- NaLuS2 (R-3m), (10-14) surface plane, terminated by S over NaLu, from the bulk band edges: r2SCAN meta-GGA ionization energy 5.42 eV
- KY2CuS4 (Cmcm), (001) surface plane, terminated by S over Y, from the bulk band edges: HSE06 hybrid DFT ionization energy 5.67 eV
- Sr3MoO6 (P21/c), (10-1) surface plane, terminated by O over O, O and Sr, from the bulk band edges: HSE06 hybrid DFT ionization energy 6.61 eV
- SrCu2O4 (I41/a), (001) surface plane, terminated by a half-occupied layer of Cu over 2 O, from the bulk band edges: r2SCAN meta-GGA ionization energy 5.28 eV
- C6H8Cl2O4Pb2 (P21/c), (010) surface plane, terminated by Cl over Pb, from the bulk band edges: HSE06 hybrid DFT ionization energy 7.89 eV
- KLiYF5 (P21/c), (100) surface plane, terminated by KF over F, from the bulk band edges: r2SCAN meta-GGA ionization energy 8.23 eV
- LiTbO2 (Pnma), (011) surface plane, terminated by O over Li, from the bulk band edges: r2SCAN meta-GGA (remark: 4f levels left out) ionization energy 5.74 eV
- 4H-SiC (P63mc), (10-10) surface plane, terminated by SiC over Si2C2, from the bulk band edges: r2SCAN meta-GGA ionization energy 5.88 eV; vs expt.: SiC (phase not stated): ionisation energy 6.5 eV (approximate value)
- Cu2FeGeS4 (I-42m), (001) surface, ending in half a plane of Cu over 2 S, from the bulk band edges: r2SCAN meta-GGA ionization energy 4.98 eV
- Y3CoO6 (Cmc21), (010) surface plane, terminated by 2 O over O and 3 Y, from the bulk band edges: r2SCAN+U ionization energy 6.40 eV
- NASICON-type CaTi4(PO4)6, (10-14) surface plane, terminated by O over Ti2O3, O and PO, from the bulk band edges: r2SCAN meta-GGA ionization energy 7.87 eV
- SrNbVO6 (P3), (11-20) surface plane, terminated by O over O and O, from the bulk band edges: HSE06 hybrid DFT ionization energy 8.77 eV
- BiCuMgS3 (P21/m), (001) surface, ending in S over S and Mg, from the bulk band edges: HSE06 hybrid DFT ionization energy 5.71 eV
- AgCuAl2O4 (P-6m2), (10-10) surface plane, terminated by AgO2 over 2 Al, from the bulk band edges: r2SCAN meta-GGA ionization energy 4.84 eV
- MgNb2S4 (Pnnm), (100) surface plane, terminated by 2 S over MgNb2, from the bulk band edges: HSE06 hybrid DFT ionization energy 4.88 eV
- CrNbF6 (I4/mmm), (110) surface plane, terminated by a half-occupied layer of F over CrNbF4, from the bulk band edges: r2SCAN+U ionization energy 4.62 eV
- CaCN2 (Pnma), (100) surface plane, terminated by N over Ca, from the bulk band edges: r2SCAN meta-GGA ionization energy 5.24 eV
- Ag2ZnSiO4 (Pc), (10-1) surface plane, terminated by O over Ag2ZnSi, from the bulk band edges: r2SCAN meta-GGA ionization energy 6.37 eV
- Sr2MnSi2O7 (P-421m), (100) surface, ending in O over Sr, from the bulk band edges: r2SCAN+U ionization energy 5.63 eV
- kotoite-type Cd3(BO3)2, (001) surface plane, terminated by Cd over 2 O, from the bulk band edges: HSE06 hybrid DFT ionization energy 5.93 eV
- PdGeSeS2 (C2/m), (001) surface, ending in S over Ge, from the bulk band edges: r2SCAN+rVV10 ionization energy 6.10 eV
- Sm(NH2SO3)3·2H2O (P-1), (01-1) surface plane, terminated by O (out of HO) over H, H (out of HO) and O, from the bulk band edges: HSE06 hybrid DFT (remark: 4f levels left out) ionization energy 8.95 eV
- AgAuS4 (P2/c), (010) surface plane, terminated by Ag over 2 S, from the bulk band edges: r2SCAN meta-GGA ionization energy 4.99 eV
- InGa2Sb3 (Cc), (010) surface, ending in InGaSb over Sb, from the bulk band edges: HSE06 hybrid DFT ionization energy 4.77 eV